Simulation summary

Q: What does r2SCAN give for a Sb5Se8(001) slab (space group F-43m, No. 216) (17.5 Å thick layer)?
A: The mean nearest-neighbor separation is 2.663 Å, the z_max − z_min of the slab's atomic positions is 14.73 Å and the minimum nearest-neighbour distance is 2.525 Å.

Task: estimate the PBEsol result for a substitutional cobalt impurity at the platinum site (CoPt) in francium platinum fluoride FrPtF6 (space group R-3m, No. 166) (substituted fraction x = 1/4).
Answer: unit-cell edge length a 5.706 Å, lattice parameter c 15.76 Å, doped-site bond distance d_avg, averaged over the 6 nearest neighbours 1.759 Å and ΔV/V (per-atom volumes) -1.730 %

Task: estimate the r2SCAN result for the (10-10) surface of Tl2ZrF6 (space group P-3m1) (15.8 Å film).
Answer: specific surface energy 0.2 J/m²

Task: estimate the r2SCAN result for an ordered Hf0.25Ti0.75Si(010) slab (space group Pmc2_1, No. 26) (10.1 Å thick layer).
Answer: specific surface energy 2.5 J/m²

Task: estimate the HSEsol result for an intermetallic Hf4PdCu(110) slab (space group P4/mmm, No. 123) (11.2 Å thick layer) (remark: doubtful: it includes the strain energy of another functional's geometry).
Answer: specific surface energy 2.1 J/m²

Task: estimate the HSE06 result for an ordered Si0.5Ge0.25Sn0.25(100) slab (space group P2/m, No. 10) (20.0 Å film with H-terminated surfaces).
Answer: conduction band minimum below the vacuum level 3.8 eV

Task: estimate the PBEsol result for a (010) film of Pd5Ag (about 12 Å thick, with Pt for the outermost Pd).
Answer: electronic density of states near the Fermi level (within about 0.2 eV) 1.525 states/eV per atom

Task: estimate the PET-OMat-S (machine-learned potential) result for GeTe2Y3 (space group C2/m, No. 12).
Answer: V/N 28 Å³ per atom